Simulation summary

Task: estimate the HSE06 result for BaOs2P2 (I4/mmm) (r2SCAN structure).
Answer: ballistic conductance per area (across the (001) plane) 0.196 ×10¹⁵ S/m², ballistic conductance per area (across the (100) plane) 0.320 ×10¹⁵ S/m², ballistic conductance per area (across the (110) plane) 0.310 ×10¹⁵ S/m², ballistic conductance per area (across the (101) plane) 0.312 ×10¹⁵ S/m² and ballistic conductance per area (across the (111) plane) 0.305 ×10¹⁵ S/m²

Q: What does PBEsol give for La3Pt3Bi4 (I-43d) (r2SCAN structure) (remark: without dispersion, so weakly bound layers or chains may lie too far apart)?
A: The ballistic conductance per area (across the (001) plane) is 0.199 ×10¹⁵ S/m², the ballistic conductance per area (across the (110) plane) is 0.186 ×10¹⁵ S/m² and the ballistic conductance per area (across the (111) plane) is 0.190 ×10¹⁵ S/m².

Q: What does PBEsol give for full-Heusler LiPd2Ge (r2SCAN structure) (remark: the lattice has imaginary phonons at 295 K in one or more functionals)?
A: The ballistic conductance per area (across the (001) plane) is 0.961 ×10¹⁵ S/m², the ballistic conductance per area (across the (110) plane) is 0.946 ×10¹⁵ S/m² and the ballistic conductance per area (across the (111) plane) is 0.952 ×10¹⁵ S/m².

Task: estimate the LAK result for barium monosilicide (Cmcm) (r2SCAN structure, axes c < a < b).
Answer: ballistic conductance per area (across the (001) plane) 0.109 ×10¹⁵ S/m², ballistic conductance per area (across the (100) plane) 0.0571 ×10¹⁵ S/m², ballistic conductance per area (across the (010) plane) 0.0473 ×10¹⁵ S/m², ballistic conductance per area (across the (110) plane) 0.0606 ×10¹⁵ S/m², ballistic conductance per area (across the (101) plane) 0.0931 ×10¹⁵ S/m² and ballistic conductance per area (across the (011) plane) 0.105 ×10¹⁵ S/m²

Q: What does r²SCAN give for Pd3Te2 (Cmcm) (r2SCAN structure, axes a < c < b)?
A: The ballistic conductance per area (across the (001) plane) is 0.650 ×10¹⁵ S/m², the ballistic conductance per area (across the (100) plane) is 0.623 ×10¹⁵ S/m², the ballistic conductance per area (across the (010) plane) is 0.410 ×10¹⁵ S/m², the ballistic conductance per area (across the (110) plane) is 0.607 ×10¹⁵ S/m², the ballistic conductance per area (across the (101) plane) is 0.633 ×10¹⁵ S/m² and the ballistic conductance per area (across the (011) plane) is 0.621 ×10¹⁵ S/m².

Task: estimate the PBEsol result for Pt5SnP (P4/mmm) (r2SCAN structure) (remark: the lattice has imaginary phonons at 295 K in one or more functionals).
Answer: ballistic conductance per area (across the (001) plane) 0.476 ×10¹⁵ S/m², ballistic conductance per area (across the (100) plane) 0.364 ×10¹⁵ S/m², ballistic conductance per area (across the (110) plane) 0.397 ×10¹⁵ S/m², ballistic conductance per area (across the (101) plane) 0.424 ×10¹⁵ S/m² and ballistic conductance per area (across the (111) plane) 0.419 ×10¹⁵ S/m²

Q: What does LAK give for B2 TiRu (r2SCAN structure)?
A: The ballistic conductance per area (across the (001) plane) is 0.423 ×10¹⁵ S/m², the ballistic conductance per area (across the (110) plane) is 0.417 ×10¹⁵ S/m² and the ballistic conductance per area (across the (111) plane) is 0.421 ×10¹⁵ S/m².

Task: estimate the HSE06 result for orthorhombic divanadium carbide (r2SCAN structure, axes a < c < b).
Answer: ballistic conductance per area (across the (111) plane) 0.338 ×10¹⁵ S/m²

Task: estimate the LAK result for SrHg (Pm-3m) (r2SCAN structure).
Answer: ballistic conductance per area (across the (001) plane) 0.497 ×10¹⁵ S/m², ballistic conductance per area (across the (110) plane) 0.556 ×10¹⁵ S/m² and ballistic conductance per area (across the (111) plane) 0.589 ×10¹⁵ S/m²

Task: estimate the r²SCAN with spin–orbit coupling result for La2Rh3Si5 (Ibam) (r2SCAN structure, axes c < a < b).
Answer: ballistic conductance per area (across the (001) plane) 0.339 ×10¹⁵ S/m², ballistic conductance per area (across the (100) plane) 0.229 ×10¹⁵ S/m², ballistic conductance per area (across the (010) plane) 0.278 ×10¹⁵ S/m², ballistic conductance per area (across the (110) plane) 0.260 ×10¹⁵ S/m², ballistic conductance per area (across the (101) plane) 0.313 ×10¹⁵ S/m² and ballistic conductance per area (across the (011) plane) 0.329 ×10¹⁵ S/m²

Task: estimate the r²SCAN result for LiSrGe2 (Pnma) (r2SCAN structure, axes b < a < c).
Answer: ballistic conductance per area (across the (001) plane) 0.108 ×10¹⁵ S/m², ballistic conductance per area (across the (100) plane) 0.287 ×10¹⁵ S/m², ballistic conductance per area (across the (010) plane) 0.306 ×10¹⁵ S/m², ballistic conductance per area (across the (110) plane) 0.283 ×10¹⁵ S/m², ballistic conductance per area (across the (101) plane) 0.250 ×10¹⁵ S/m² and ballistic conductance per area (across the (011) plane) 0.288 ×10¹⁵ S/m²

Q: What does HSE06 give for Bi3Se4 (R-3m) (r2SCAN structure) (remark: without dispersion, so weakly bound layers or chains may lie too far apart)?
A: The ballistic conductance per area (across the (0001) plane) is 0.0937 ×10¹⁵ S/m², the ballistic conductance per area (across the (10-10) plane) is 0.257 ×10¹⁵ S/m², the ballistic conductance per area (across the (11-20) plane) is 0.268 ×10¹⁵ S/m² and the ballistic conductance per area (across the (10-11) plane) is 0.255 ×10¹⁵ S/m².

Q: What does r²SCAN with spin–orbit coupling give for stage-1 rubidium graphite (r2SCAN structure, axes a < b < c)?
A: The ballistic conductance per area (across the (001) plane) is 0.0752 ×10¹⁵ S/m², the ballistic conductance per area (across the (100) plane) is 0.432 ×10¹⁵ S/m², the ballistic conductance per area (across the (010) plane) is 0.411 ×10¹⁵ S/m², the ballistic conductance per area (across the (110) plane) is 0.413 ×10¹⁵ S/m², the ballistic conductance per area (across the (101) plane) is 0.423 ×10¹⁵ S/m² and the ballistic conductance per area (across the (011) plane) is 0.387 ×10¹⁵ S/m².

Q: What does LAK give for TaPtTe5 (Cmcm) (r2SCAN structure, axes a < b < c) (remark: without dispersion, so weakly bound layers or chains may lie too far apart)?
A: The ballistic conductance per area (across the (111) plane) is 0.245 ×10¹⁵ S/m².

Task: estimate the HSE06 result for Y4Rh9Si5 (R-3m) (r2SCAN structure).
Answer: ballistic conductance per area (across the (0001) plane) 0.460 ×10¹⁵ S/m², ballistic conductance per area (across the (10-10) plane) 0.257 ×10¹⁵ S/m², ballistic conductance per area (across the (11-20) plane) 0.257 ×10¹⁵ S/m² and ballistic conductance per area (across the (10-11) plane) 0.260 ×10¹⁵ S/m²

Task: estimate the HSE06 result for MAX-phase V2GaC (remark: not checked against measurements; this method has a lower state, which isn't used).
Answer: ballistic conductance per area (across the (0001) plane) 0.416 ×10¹⁵ S/m², ballistic conductance per area (across the (10-10) plane) 0.690 ×10¹⁵ S/m², ballistic conductance per area (across the (11-20) plane) 0.691 ×10¹⁵ S/m², ballistic conductance per area (across the (10-11) plane) 0.687 ×10¹⁵ S/m² and ballistic conductance per area (mean over all planes) 0.621 ×10¹⁵ S/m²

Q: What does LAK give for CaPtSn (Pnma) (r2SCAN structure, axes b < a < c)?
A: The ballistic conductance per area (across the (111) plane) is 0.392 ×10¹⁵ S/m².

Q: What does r²SCAN with spin–orbit coupling give for CrB-type HfAl (r2SCAN structure, axes a < c < b)?
A: The ballistic conductance per area (across the (111) plane) is 0.725 ×10¹⁵ S/m².

Task: estimate the r²SCAN result for CaNiGa2 (Cmcm) (r2SCAN structure, axes a < c < b).
Answer: ballistic conductance per area (across the (111) plane) 0.613 ×10¹⁵ S/m²

Task: estimate the PBEsol result for HfNiGe (Pnma) (r2SCAN structure, axes b < a < c).
Answer: ballistic conductance per area (across the (001) plane) 0.0716 ×10¹⁵ S/m², ballistic conductance per area (across the (100) plane) 0.0533 ×10¹⁵ S/m², ballistic conductance per area (across the (010) plane) 0.0857 ×10¹⁵ S/m², ballistic conductance per area (across the (110) plane) 0.0805 ×10¹⁵ S/m², ballistic conductance per area (across the (101) plane) 0.0681 ×10¹⁵ S/m² and ballistic conductance per area (across the (011) plane) 0.0835 ×10¹⁵ S/m²

Task: estimate the PBEsol result for A15 Mo3Ga (Pm-3n) (r2SCAN structure).
Answer: ballistic conductance per area (across the (001) plane) 0.598 ×10¹⁵ S/m², ballistic conductance per area (across the (110) plane) 0.533 ×10¹⁵ S/m² and ballistic conductance per area (across the (111) plane) 0.538 ×10¹⁵ S/m²

Task: estimate the r²SCAN result for La2Ru3Ge5 (Ibam) (r2SCAN structure, axes c < a < b).
Answer: ballistic conductance per area (across the (001) plane) 0.119 ×10¹⁵ S/m², ballistic conductance per area (across the (100) plane) 0.0928 ×10¹⁵ S/m², ballistic conductance per area (across the (010) plane) 0.0671 ×10¹⁵ S/m², ballistic conductance per area (across the (110) plane) 0.0872 ×10¹⁵ S/m², ballistic conductance per area (across the (101) plane) 0.118 ×10¹⁵ S/m² and ballistic conductance per area (across the (011) plane) 0.112 ×10¹⁵ S/m²

Q: What does HSE06 give for ScRuSi (Pnma) (remark: not checked against measurements)?
A: The ballistic conductance per area (across the (111) plane) is 0.591 ×10¹⁵ S/m² and the ballistic conductance per area (mean over all planes) is 0.537 ×10¹⁵ S/m².

Q: What does HSE06 give for SrCa2In2Ge (Cmcm) (r2SCAN structure, axes a < b < c)?
A: The ballistic conductance per area (across the (111) plane) is 0.342 ×10¹⁵ S/m².